Computed values

Q: What does r²SCAN+rVV10 + harmonic transition-state theory on rescaled r²SCAN geometries and vibrations give for F migration by the interstitial mechanism in Al3Sc [Pm-3m] (remark: not checked against measurements)?
A: The log₁₀ D (D in m²/s) at 100 °C is -14.5, the log₁₀ D (D in m²/s) at 400 °C is -11.0, the log₁₀ D (D in m²/s) at 800 °C is -9.4, the Arrhenius activation energy Ea of diffusion at 400 °C is 0.58 eV and the base-10 logarithm of the Arrhenius prefactor for diffusion in m²/s at 400 °C is -6.7.

Task: estimate the r²SCAN + harmonic transition-state theory result for diffusion of interstitial fluorine in hafnium mononitride (HfN) [Fm-3m] (remark: not checked against measurements; most of the impurity would be trapped at vacancies, so a measured diffusivity would be lower).
Answer: log₁₀ D (D in m²/s) at 100 °C -31.3, log₁₀ D (D in m²/s) at 400 °C -20.1, log₁₀ D (D in m²/s) at 800 °C -14.9, Arrhenius activation energy Ea of diffusion at 400 °C 1.87 eV and base-10 logarithm of the Arrhenius prefactor for diffusion in m²/s at 400 °C -6.1

Task: estimate the RPBE + harmonic transition-state theory on rescaled r²SCAN geometries and vibrations result for S migration by the interstitial mechanism in Ir [Fm-3m] (remark: not checked against measurements; the small cell strains the interstitial, raising its energy; the small cell strains the saddle, raising its energy; most of the impurity would be trapped at vacancies, so a measured diffusivity would be lower).
Answer: log₁₀ D (D in m²/s) at 100 °C -31.0, log₁₀ D (D in m²/s) at 400 °C -19.9, log₁₀ D (D in m²/s) at 800 °C -14.8, Arrhenius activation energy Ea of diffusion at 400 °C 1.84 eV and base-10 logarithm of the Arrhenius prefactor for diffusion in m²/s at 400 °C -6.2

Q: What does r²SCAN + harmonic transition-state theory give for an excess nitrogen atom in a-Ru50Ta50 (mean across supercells, quantum tunneling not included) (remark: not checked against measurements; for H in metallic glasses such barriers are mostly above the measured ones; a learned potential made the glass; may be off by several orders of magnitude)?
A: The log₁₀(D/m² s⁻¹) at 25 °C is -36.9, the log₁₀(D/m² s⁻¹) at 100 °C is -30.8 and the log₁₀(D/m² s⁻¹) at 400 °C is -20.0.

Task: estimate the RPBE + harmonic transition-state theory on rescaled r²SCAN geometries and vibrations result for diffusion of interstitial oxygen in titanium disilicide (TiSi2) [Cmcm] (along [010], the slowest diffusion direction) (remark: not checked against measurements; most of the impurity would be trapped at vacancies, so a measured diffusivity would be lower; reaching this path from the most stable site may cost more).
Answer: log₁₀ D (D in m²/s) at 100 °C -18.3, log₁₀ D (D in m²/s) at 400 °C -12.7, log₁₀ D (D in m²/s) at 800 °C -10.2, Arrhenius activation energy Ea of diffusion at 400 °C 0.92 eV and base-10 logarithm of the Arrhenius prefactor for diffusion in m²/s at 400 °C -5.9

Q: What does r²SCAN+rVV10 + harmonic transition-state theory on rescaled r²SCAN geometries and vibrations give for diffusion of interstitial hydrogen in metallic rhodium (Rh) [Fm-3m] (over-barrier hopping only) (remark: the same calculation in r2SCAN missed its lab check on activation energies)?
A: The log₁₀ D (D in m²/s) at 100 °C is -12.9, the log₁₀ D (D in m²/s) at 400 °C is -9.9, the log₁₀ D (D in m²/s) at 800 °C is -8.6, the Arrhenius activation energy Ea of diffusion at 400 °C is 0.47 eV and the base-10 logarithm of the Arrhenius prefactor for diffusion in m²/s at 400 °C is -6.4.

Task: estimate the RPBE + harmonic transition-state theory on rescaled r²SCAN geometries and vibrations result for diffusion of interstitial hydrogen in tungsten monocarbide (WC) [P-6m2] (direction of most rapid transport [001], excluding tunnelling effects) (remark: not checked against measurements).
Answer: log₁₀ D (D in m²/s) at 100 °C -12.1, log₁₀ D (D in m²/s) at 400 °C -9.1, log₁₀ D (D in m²/s) at 800 °C -7.7, Arrhenius activation energy Ea of diffusion at 400 °C 0.51 eV and base-10 logarithm of the Arrhenius prefactor for diffusion in m²/s at 400 °C -5.3

Q: What does PBEsol + harmonic transition-state theory on rescaled r²SCAN geometries and vibrations give for an excess fluorine atom in a-Ru50Ta50 (mean across supercells, quantum tunneling not included) (remark: not checked against measurements; a saddle's energy may be too low, if the glass itself settled; for H in metallic glasses such barriers are mostly above the measured ones; a learned potential made the glass; may be off by several orders of magnitude)?
A: The log₁₀(D/m² s⁻¹) at 25 °C is -34.8, the log₁₀(D/m² s⁻¹) at 100 °C is -29.1 and the log₁₀(D/m² s⁻¹) at 400 °C is -19.1.

Q: What does r²SCAN + harmonic transition-state theory give for diffusion of interstitial argon in copper (Cu) [Fm-3m] (stable configuration: substitutional Ar on the Cu sublattice plus the ejected Cu atom) (remark: not checked against measurements; the small cell strains the interstitial, raising its energy; the small cell strains the saddle, raising its energy; most of the impurity would be trapped at vacancies, so a measured diffusivity would be lower; reaching this path from the most stable site may cost more)?
A: The log₁₀ D (D in m²/s) at 100 °C is -13.8, the log₁₀ D (D in m²/s) at 400 °C is -11.0, the log₁₀ D (D in m²/s) at 800 °C is -9.6, the Arrhenius activation energy Ea of diffusion at 400 °C is 0.49 eV and the base-10 logarithm of the Arrhenius prefactor for diffusion in m²/s at 400 °C is -7.3.

Task: estimate the RPBE + harmonic transition-state theory result for He migration by the interstitial mechanism in Ni [Fm-3m] (ferromagnetic) (remark: not checked against measurements; rough, as the barrier is comparable to kT; most of the impurity would be trapped at vacancies, so a measured diffusivity would be lower).
Answer: log₁₀ D (D in m²/s) at 100 °C -7.9, log₁₀ D (D in m²/s) at 400 °C -7.2, log₁₀ D (D in m²/s) at 800 °C -6.8, Arrhenius activation energy Ea of diffusion at 400 °C 0.12 eV and base-10 logarithm of the Arrhenius prefactor for diffusion in m²/s at 400 °C -6.3

Q: What does PBEsol + harmonic transition-state theory on rescaled r²SCAN geometries and vibrations give for O migration by the interstitial mechanism in Ti2N [P42/mnm] (in the slowest direction, within the (001) plane) (remark: not checked against measurements; one saddle of the network is mostly a move of host atoms, with an assumed prefactor)?
A: The log₁₀ D (D in m²/s) at 100 °C is -47.4, the log₁₀ D (D in m²/s) at 400 °C is -29.1, the log₁₀ D (D in m²/s) at 800 °C is -20.6, the Arrhenius activation energy Ea of diffusion at 400 °C is 3.04 eV and the base-10 logarithm of the Arrhenius prefactor for diffusion in m²/s at 400 °C is -6.3.

Q: What does PBEsol + harmonic transition-state theory on rescaled r²SCAN geometries and vibrations give for diffusion of interstitial hydrogen in iridium monosilicide (IrSi) [Pnma] (slowest axis [100], without tunneling correction) (remark: not checked against measurements)?
A: The log₁₀ D (D in m²/s) at 100 °C is -13.1, the log₁₀ D (D in m²/s) at 400 °C is -10.1, the log₁₀ D (D in m²/s) at 800 °C is -8.8, the Arrhenius activation energy Ea of diffusion at 400 °C is 0.48 eV and the base-10 logarithm of the Arrhenius prefactor for diffusion in m²/s at 400 °C is -6.5.

Task: estimate the RPBE + harmonic transition-state theory on rescaled r²SCAN geometries and vibrations result for diffusion of interstitial carbon in titanium (Ti) [P63/mmc] (along [001], the slowest diffusion direction) (remark: the same calculation in r2SCAN missed its lab check on diffusivities).
Answer: log₁₀ D (D in m²/s) at 100 °C -33.1, log₁₀ D (D in m²/s) at 400 °C -20.9, log₁₀ D (D in m²/s) at 800 °C -15.3, Arrhenius activation energy Ea of diffusion at 400 °C 2.02 eV and base-10 logarithm of the Arrhenius prefactor for diffusion in m²/s at 400 °C -5.8

Q: What does r²SCAN+rVV10 + harmonic transition-state theory on rescaled r²SCAN geometries and vibrations give for diffusion of interstitial oxygen in ruthenium monoaluminide (RuAl) [Pm-3m] (remark: not checked against measurements)?
A: The log₁₀ D (D in m²/s) at 100 °C is -30.3, the log₁₀ D (D in m²/s) at 400 °C is -19.6, the log₁₀ D (D in m²/s) at 800 °C is -14.6, the Arrhenius activation energy Ea of diffusion at 400 °C is 1.78 eV and the base-10 logarithm of the Arrhenius prefactor for diffusion in m²/s at 400 °C is -6.2.

Q: What does r²SCAN + harmonic transition-state theory give for diffusion of interstitial hydrogen in tantalum heminitride (Ta2N) [P-31m] (slowest axis [001], without tunneling correction) (remark: not checked against measurements; reaching this path from the most stable site may cost more)?
A: The log₁₀ D (D in m²/s) at 100 °C is -18.5, the log₁₀ D (D in m²/s) at 400 °C is -12.9, the log₁₀ D (D in m²/s) at 800 °C is -10.5, the Arrhenius activation energy Ea of diffusion at 400 °C is 0.91 eV and the base-10 logarithm of the Arrhenius prefactor for diffusion in m²/s at 400 °C is -6.2.

Task: estimate the r²SCAN + harmonic transition-state theory result for an excess chlorine atom in a-Ti42Si8N50 (mean across supercells, quantum tunneling not included) (remark: not checked against measurements; a most stable site has a host atom moved to another place, and a lower one may have been missed; the glass itself settled at a site, which makes this unsure; a site's energy may be too low, if the glass itself settled; the glass itself settled at a saddle, which makes this unsure; mostly host atoms move at a saddle, so the prefactor is poor; for H in metallic glasses such barriers are mostly above the measured ones; a learned potential made the glass; may be off by several orders of magnitude).
Answer: log₁₀(D/m² s⁻¹) at 25 °C -71.5, log₁₀(D/m² s⁻¹) at 100 °C -58.6 and log₁₀(D/m² s⁻¹) at 400 °C -35.6

Q: What does RPBE + harmonic transition-state theory on rescaled r²SCAN geometries and vibrations give for diffusion of interstitial chlorine in palladium (Pd) [Fm-3m] (remark: not checked against measurements; run without spin, though r2SCAN would give the crystal moments; most of the impurity would be trapped at vacancies, so a measured diffusivity would be lower)?
A: The log₁₀ D (D in m²/s) at 100 °C is -10.5, the log₁₀ D (D in m²/s) at 400 °C is -8.6, the log₁₀ D (D in m²/s) at 800 °C is -7.8, the Arrhenius activation energy Ea of diffusion at 400 °C is 0.31 eV and the base-10 logarithm of the Arrhenius prefactor for diffusion in m²/s at 400 °C is -6.3.

Task: estimate the PBEsol + harmonic transition-state theory on rescaled r²SCAN geometries and vibrations result for diffusion of interstitial oxygen in Al1 Sc1 [Pm-3m] (remark: not checked against measurements).
Answer: log₁₀ D (D in m²/s) at 100 °C -35.6, log₁₀ D (D in m²/s) at 400 °C -22.6, log₁₀ D (D in m²/s) at 800 °C -16.5, Arrhenius activation energy Ea of diffusion at 400 °C 2.17 eV and base-10 logarithm of the Arrhenius prefactor for diffusion in m²/s at 400 °C -6.3

Task: estimate the RPBE + harmonic transition-state theory on rescaled r²SCAN geometries and vibrations result for diffusion of interstitial carbon in molybdenum (Mo) [Im-3m] (remark: the same calculation in r2SCAN missed its lab check on diffusivities).
Answer: log₁₀ D (D in m²/s) at 100 °C -23.8, log₁₀ D (D in m²/s) at 400 °C -16.1, log₁₀ D (D in m²/s) at 800 °C -12.6, Arrhenius activation energy Ea of diffusion at 400 °C 1.27 eV and base-10 logarithm of the Arrhenius prefactor for diffusion in m²/s at 400 °C -6.6

Task: estimate the r²SCAN+rVV10 + harmonic transition-state theory on rescaled r²SCAN geometries and vibrations result for diffusion of interstitial sulfur in nickel monosilicide (NiSi) [Pnma] (at rest S takes a site of Ni and pushes that atom out, in the slowest direction, along [100]) (remark: not checked against measurements; the small cell strains the saddle, raising its energy; the barrier within one plane is at rougher settings; one saddle of the network is mostly a move of host atoms, with an assumed prefactor; an unconverged hop may be higher; a lower path may have been missed; most of the impurity would be trapped at vacancies, so a measured diffusivity would be lower).
Answer: log₁₀ D (D in m²/s) at 100 °C -28.0, log₁₀ D (D in m²/s) at 400 °C -18.5, log₁₀ D (D in m²/s) at 800 °C -14.1, Arrhenius activation energy Ea of diffusion at 400 °C 1.56 eV and base-10 logarithm of the Arrhenius prefactor for diffusion in m²/s at 400 °C -6.8

Task: estimate the r²SCAN+rVV10 + harmonic transition-state theory on rescaled r²SCAN geometries and vibrations result for diffusion of interstitial hydrogen in molybdenum monocarbide (MoC) [P-6m2] (over-barrier hopping only, D_min direction, lying in the (001) plane) (remark: not checked against measurements; the barrier along one axis is at rougher settings; one hop wasn't confirmed by a DFT saddle, so a barrier may be higher).
Answer: log₁₀ D (D in m²/s) at 100 °C -22.4, log₁₀ D (D in m²/s) at 400 °C -15.0, log₁₀ D (D in m²/s) at 800 °C -11.6, Arrhenius activation energy Ea of diffusion at 400 °C 1.23 eV and base-10 logarithm of the Arrhenius prefactor for diffusion in m²/s at 400 °C -5.8

Task: estimate the r²SCAN + harmonic transition-state theory result for diffusion of interstitial fluorine in tantalum monocarbide (TaC) [Fm-3m] (stable configuration: substitutional F on the C sublattice plus the ejected C atom) (remark: not checked against measurements; one saddle of the network is mostly a move of host atoms, with an assumed prefactor; most of the impurity would be trapped at vacancies, so a measured diffusivity would be lower).
Answer: log₁₀ D (D in m²/s) at 100 °C -24.6, log₁₀ D (D in m²/s) at 400 °C -17.2, log₁₀ D (D in m²/s) at 800 °C -13.8, Arrhenius activation energy Ea of diffusion at 400 °C 1.22 eV and base-10 logarithm of the Arrhenius prefactor for diffusion in m²/s at 400 °C -8.1

Task: estimate the r²SCAN + harmonic transition-state theory result for diffusion of interstitial oxygen in Al3 Ru2 [I4/mmm] (easiest diffusion direction, lying in (001)) (remark: not checked against measurements).
Answer: log₁₀ D (D in m²/s) at 100 °C -11.1, log₁₀ D (D in m²/s) at 400 °C -9.0, log₁₀ D (D in m²/s) at 800 °C -8.1, Arrhenius activation energy Ea of diffusion at 400 °C 0.34 eV and base-10 logarithm of the Arrhenius prefactor for diffusion in m²/s at 400 °C -6.5

Task: estimate the RPBE + harmonic transition-state theory on rescaled r²SCAN geometries and vibrations result for O migration by the interstitial mechanism in RuSi [Pm-3m] (remark: not checked against measurements; most of the impurity would be trapped at vacancies, so a measured diffusivity would be lower; reaching this path from the most stable site may cost more).
Answer: log₁₀ D (D in m²/s) at 100 °C -13.4, log₁₀ D (D in m²/s) at 400 °C -10.6, log₁₀ D (D in m²/s) at 800 °C -9.3, Arrhenius activation energy Ea of diffusion at 400 °C 0.46 eV and base-10 logarithm of the Arrhenius prefactor for diffusion in m²/s at 400 °C -7.1